Simulation summary

[DFT (PBEsol)] H/Si(110) at 1 ML coverage (one H atop each surface Si), band of the symmetric Si-C stretch of CH3 bonded to Si (one mode per cell) at the reacting site after the step Si-H* + SiMe3(NMe2) → Si-SiMe3* + HNMe2, 1.3 nm² per periodic cell (remark: the product may have lower forms): harmonic frequency ω = 621 cm-1
[RPBE at r2SCAN's lattice] monoclinic indium gallium zinc oxide [P2/m], complex formed by the H interstitial and the O self-interstitial (H_i–O_i), Ga and Zn ordered in rows, charge -1, C1 but nearly Cs symmetry, local vibrational mode: the 3rd highest of 4 found about its light atoms (remark: its lab check passed, but had no case like this; the defect has a further local mode, which wasn't calculated): harmonic frequency ω = 795 cm-1
[r2SCAN+rVV10] hydroxylated α-cristobalite SiO2(101) (single silanols, 4.9 OH/nm²), band of the umbrella of CH3 bonded to Ga (2 modes per cell) at the reacting site after the step O-H* + GaMe3 → O-GaMe2* + CH4, 1.6 nm² per periodic cell (remark: such values missed their lab check in r2SCAN+rVV10; the product may have lower forms): harmonic vibrational frequency (intensity-weighted average) = 1229 cm-1, vibrational wavenumber in the harmonic approximation with hydrogen exchanged for deuterium = 957 cm-1
[HSE06 at r2SCAN's lattice] beta-trisilicon tetranitride [P6_3/m], complex formed by Si-site B and the H interstitial (B_Si–H_i), charge 0, C1 symmetry, local vibrational mode: the highest of 4, mainly a stretch of N-H: harmonic frequency ω = 3550 cm-1
[DFT (r2SCAN)] 4H-carborundum, complex formed by the N interstitial and the O interstitial (N_i–O_i), 4H polytype, charge -1, Cs symmetry, local vibrational mode: the 2nd highest of 5: harmonic frequency ω = 1076 cm-1, ν̃_harm (¹⁴N → ¹⁵N at the defect's N) = 1061 cm-1, ω_harm (¹⁶O→¹⁸O at defect O) = 1072 cm-1, harmonic vibrational frequency with carbon-13 substituted for carbon-12 at a neighbouring site 1.42 Å from the defect's nitrogen atom = 1062 cm-1
[RPBE at r2SCAN's lattice] ferroelectric orthorhombic hafnium dioxide, complex formed by O-site N and the H interstitial (N_O–H_i), charge 0, at a 3-fold site of O, C1 symmetry, local vibrational mode: the 2nd highest of 3, a bend or wag of H across its bond to N: harmonic frequency ω = 929 cm-1
[r2SCAN+rVV10] (0001)-oriented α-Al2O3 with a hydroxylated surface (15.3 bridging OH sites/nm²), band of the umbrella of CH3 bonded to N (2 modes per cell) at the reacting site after the step O-H* + SiMe2(NMe2)2 → O-SiMe2(NMe2)* + HNMe2, 1.4 nm² per periodic cell (remark: such values missed their lab check in r2SCAN+rVV10; the product may have lower forms): harmonic vibrational frequency (intensity-weighted average) = 1434 cm-1, vibrational wavenumber in the harmonic approximation with hydrogen exchanged for deuterium = 1076 cm-1